At the vdW-DF3-opt2 level, LaPd2As2 [I4/mmm] shows a volume of 19.4 Å³/atom.